{"compound": "Sm3MnGaS7", "space_group": "P63", "method": "DFT (PBE)", "a [Å]": 9.883, "cell length c [Å]": 6.163, "observed": "a = 9.8, c = 6.07 Å"}
{"compound": "Al3Ga5Se6S2", "space_group": "P3m1", "system": "+2% isotropic strain within the (0001) plane", "method": "PBE+D3(BJ)", "a [Å]": 3.792, "cell length c [Å]": 31.49, "density [g/cm³]": 4.096, "nearest-neighbor distance averaged over all atoms [Å]": 2.455, "shortest Al–neighbor distance in the first coordination shell [Å]": 2.466, "longest Al bond length in the first coordination shell [Å]": 2.560}
{"compound": "Pb8S6SeTe", "space_group": "R-3m", "system": "-1% uniaxial strain along [0001]", "method": "DFT (PBE)", "a [Å]": 4.328, "cell length c [Å]": 83.75, "density [g/cm³]": 7.541, "nearest-neighbor distance averaged over all atoms [Å]": 3.029, "shortest S–neighbor distance in the first coordination shell [Å]": 3.003, "longest S bond length in the first coordination shell [Å]": 3.017}
{"compound": "MgTa2O6", "space_group": "P42/mnm", "system": "-1.6% uniaxial strain along [001]", "method": "DFT (PBEsol)", "a [Å]": 4.751, "cell length c [Å]": 9.034, "density [g/cm³]": 7.855, "nearest-neighbor distance averaged over all atoms [Å]": 1.984, "shortest Mg–neighbor distance in the first coordination shell [Å]": 2.080, "longest Mg bond length in the first coordination shell [Å]": 2.084, "observed": "unstrained MgTa2O6 (trirutile, P42/mnm): a = 4.713, c = 9.187 Å"}
{"compound": "β-SiC", "system": "P = 6 GPa", "method": "DFT (PBE)", "a [Å]": 4.340, "density [g/cm³]": 3.257, "nearest-neighbor distance averaged over all atoms [Å]": 1.879, "shortest Si–neighbor distance in the first coordination shell [Å]": 1.879, "longest Si bond length in the first coordination shell [Å]": 1.879, "volume change [%]": -2.646, "observed": "SiC (β (sphalerite), F-43m) at ambient pressure: a = 4.348 Å (298 K); SiC (β, cubic, F-43m) at ambient pressure: density = 3.21 g/cm³ (theoretical)"}
{"compound": "VNb4TaN6", "space_group": "P-6", "method": "DFT (r2SCAN)", "a [Å]": 5.178, "cell length c [Å]": 5.731, "density [g/cm³]": 8.579, "nearest-neighbor distance averaged over all atoms [Å]": 2.072, "shortest Nb–neighbor distance in the first coordination shell [Å]": 2.037, "longest Nb bond length in the first coordination shell [Å]": 2.148}
{"compound": "TiS", "space_group": "P63/mmc", "method": "DFT (PBEsol)", "a [Å]": 3.208, "cell length c [Å]": 6.416, "density [g/cm³]": 4.642, "nearest-neighbor distance averaged over all atoms [Å]": 2.450, "shortest S–neighbor distance in the first coordination shell [Å]": 2.450, "longest S bond length in the first coordination shell [Å]": 2.450, "observed": "a = 3.3, c = 6.44 Å (NiAs type, X-ray diffraction), density = 4.46 g/cm³ (hexagonal, theoretical density)"}
{"compound": "Ge2SbAlSe5", "space_group": "P3m1", "method": "rev-vdW-DF2", "a [Å]": 3.910, "cell length c [Å]": 15.89, "density [g/cm³]": 5.439, "nearest-neighbor distance averaged over all atoms [Å]": 2.712, "shortest Ge–neighbor distance in the first coordination shell [Å]": 2.745, "longest Ge bond length in the first coordination shell [Å]": 2.862}